| Crystal | Space group | Case | Method | Remark | Result |
|---|---|---|---|---|---|
| hydrogen interstitial (H_i) in amorphous InGaZnO4 | - | sample mean | DD-PBE0 + transition-state theory with r2SCAN prefactors | a learned potential made the glass; the activation energy is too high, to judge by measurements | log10 of the defect diffusion coefficient in cm²/s at 100 °C, with the Fermi level at the CBM and trapping at charge -1 -19.1; log10 of the defect diffusion coefficient in cm²/s at 200 °C, with the Fermi level at the CBM and trapping at charge -1 -15.4 |
| V_O with NH added near the interface of o-Hf0.5Zr0.5O2(100) on a-Al2O3 | - | in the amorphous Al2O3, 0.7 Å away from interface 1 | r2SCAN meta-GGA | one site in one model; the same calculation in HSE06 missed its lab check | thermodynamic transition level (+2/+1) with respect to the valence band maximum of orthorhombic Hf0.5Zr0.5O2 0.76 eV; thermodynamic transition level (+1/0) with respect to the valence band maximum of orthorhombic Hf0.5Zr0.5O2 1.34 eV |
| bare Au(111) | - | ordered monolayer of the alcohol C12H26O (R-OH → RO* + ½ H2, R = dodecyl), 3.92 molecules per nm², 2 per cell | rev-vdW-DF2 | without the herringbone reconstruction | count of tail torsion angles in the gauche state 0 per cell; ⟨N_bonds⟩ (molecule–surface) 2 per molecule; average length of the bonds between the molecule's oxygen and surface gold 2.29 Å |
| Al4AsSb3 | P-43m, no. 215 | I at the As position (IAs), ordered phase of the alloy | DD-RSH-CAM | a charge may not be stable | photoluminescence linewidth at room temperature for recombination of a valence-band hole with the defect in charge state +1 0.40 eV |
| amorphous Al2O3 capacitor with TaN(001) electrodes | - | O atom (bonded to 3 Al at 1.74 to 1.90 Å; 3.6 Å into the amorphous Al2O3 from the electrode's outer plane) in a stack | r2SCAN ΔSCF | atoms' shifts narrowly missed their lab check; one small model of the interface; the stack has a lower, rebuilt form; the oxide's binding energies are probably too high | O 1s BE (vs. EF, calibrated to one measured line) 532.32 eV |
| c-elemental silicon | - | substitutional Zn atom next to a substitutional S atom (ZnSi–SSi), charge +1, spin 1/2, about Cs symmetry, nucleus: Si with 3 Si at 2.33 to 2.35 Å and 1 Zn at 2.34 Å, 3.97 Å from the atom with the most spin | r2SCAN on HSE06 geometries | probably depends on the cell's size; rough, as it's sensitive to the k-mesh; the isotropic part lacks core polarization | Fermi-contact hyperfine coupling a for silicon-29 6.31 MHz; ²⁹Si anisotropic HFCC A_aniso (A∥ = A_iso + 2A_aniso) -1.36 MHz |
| amorphous oxide of In and Ga in the atomic ratio 1:1 | - | In atom (bonded to 6 O; 3.47 Å from the defect) at an O vacancy holding one H (charge -1; as H on metal; the missing O was bonded to 2 In and 1 Ga; nearest metals Ga at 1.9 Å, In at 2.3 Å, In at 2.5 Å, In at 3.6 Å and Ga at 3.7 Å) | HSE06 on r2SCAN geometries | such values missed their lab check, which had only other elements; a learned potential made the glass; it may ionize in a larger cell; metals trap two of the electrons, and in HSE06 such forms are almost never as stable as charge +1 | ¹¹⁵In NQCC (C_Q) 199 MHz |
| amorphous HfO2 bearing 6.7 OH groups per square nanometer | - | surface O atom (bonded to 2 Hf; accepting an H bond from N; 1.3 Å below the adsorbate-free surface's top heavy atom) beside reacted Al(NMe2)3 (turned into C6H19AlN3 (with H from the slab, on Hf and O)), adsorbate coverage of 0.84 per nm² | r2SCAN+rVV10 | one small patch, and a learned potential made the glass; other products may be lower | shortest O–Hf bond length 2.00 Å; max. O-Hf bond distance 2.02 Å; H···A hydrogen-bond length (accepted from N) 1.65 Å |
| (SH + H)/Ge(100)-(2×1) with one pair on every dimer and all pairs oriented alike along the row | - | band of the Ge-H stretch of GeH bonded to three Ge (one mode per cell) at the reacting site after the step S-H* + MoO2Cl2 → S-MoO2Cl* + HCl, 1.3 nm² surface cell | rev-vdW-DF2 | the product may have lower forms | harmonic vibrational wavenumber ν̃ 1985 1/cm |
| c-diindium trioxide | - | Gd at the In position (GdIn), In site with C2 symmetry, neutral charge state, defect concentration 1 × 10²⁰ cm⁻³ | HSE06 (partly with r2SCAN force constants) + T-matrix and Boltzmann transport | the same calculation in r2SCAN missed its lab check | lattice thermal conductivity at room temperature with a boundary scattering length of 20 nm 3.66 W/(m·K); lattice thermal conductivity at room temperature with a boundary scattering length of 100 nm 5.96 W/(m·K); lattice thermal conductivity at room temperature with a boundary scattering length of 1000 nm 9.84 W/(m·K) |
| tantalum heminitride | P-31m, no. 162 | He interstitial migration | r2SCAN meta-GGA | not checked against measurements; reaching this path from the most stable site may cost more | diffusion barrier in the (001) plane without zero-point correction 0.36 eV; ZPE-corrected diffusion barrier in the (001) plane 0.32 eV |
| amorphous HfO2/amorphous In2O3 heterostructure | - | Hf atom (bonded to 6 O at 2.03 to 2.36 Å; 3.1 Å from the defect's centre; 0.5 Å into the amorphous HfO2 from the interface) at an O vacancy with added N (charge +4; spin moment 1 μB; 0.3 Å into the amorphous In2O3 from the interface) in a stack | HSE06 hybrid DFT | one small model of the interface; includes a wider rearrangement of the stack; atoms move off their sites | q_IAO(Hf) in the ground state 1.65 e |
| an O vacancy near the interface of amorphous Al2O3 on monolayer WSe2 | - | 3.8 Å into the amorphous Al2O3 from interface 2, at a site bonded to 3 Al | HSE06+D3(BJ) | one site in one model; shallow levels aren't counted; a nearby site is lower; a lower state of another sort isn't counted; a lower structure may be missing | stable charge q (EF at the ML WSe2 VBM) 2 e; lowest-energy charge state when the Fermi level is at the conduction band edge of the WSe2 monolayer 0.00 e |
| 4H-SiC | P63mc | Mg on Si's site next to P on Si's site, 4H polytype, charge +1, spin 1, on the quasi-cubic site of Si and the quasi-cubic site of Si, about C1 symmetry, nucleus: C with 3 Si at 1.83 to 1.84 Å and 1 Mg at 2.10 Å, 3.42 Å from the atom with the most spin | r2SCAN on HSE06 geometries | in a test radical the isotropic part was over 25% off the all-electron value | ¹³C isotropic hyperfine parameter a_iso 16.0 MHz; ¹³C anisotropic hyperfine parameter b (A∥ = a + 2b) 9.19 MHz |
| Zr–O bond cleavage in the zirconium silicate cluster model Zr(OSiH3)2(OH)–OSiH3 by aqueous H2O2 with the reagent's O–O bond left intact | - | microsolvated by 3 extra waters, 1 mol/L etchant, metal binds the entering ligand first | PBE0-D3(BJ)/SMD//B3LYP-D4 | this method missed its lab check; the change with temperature is unreliable; the metal has fewer neighbors than in many solids, so may react far more easily than its film; the metal may hold too few waters; ωB97M-V's barriers on metals are below measured ones; forms with a further bridge, which can be much lower, were left out | log10 of the per-bond transition state theory rate in s⁻¹ at 80 °C in 1 M etchant 8.3 |
| 3C-gallium monophosphide | - | Te at the P position next to N at the P position (TeP–NP), charge +1, atom: N with 4 Ga at 2.01 to 2.07 Å, part of the defect | r2SCAN ΔSCF | such values missed their lab check; one k-point can split like atoms by about 0.3 eV | N 1s binding energy minus that of nitrogen substituting for phosphorus in charge state 0 0.33 eV; N 1s BE shift due to initial-state effects, relative to the N-on-P defect at q = 0 0.33 eV; core-hole screening contribution to the N 1s binding-energy shift with respect to substitutional N_P with charge 0 0.00 eV |